Calculated properties

SrMgPdZn (R3m) | DFT-r2SCAN | near-Fermi-level density of states (DOS, window half-width ≈ 0.4 eV): 0.473 states/eV per atom